We ran r2SCAN on Na substituting for Au in Au (Im-3m) (1 in 32) and found that its density of states within about 0.4 eV of the Fermi energy is 0.265 states/eV per atom.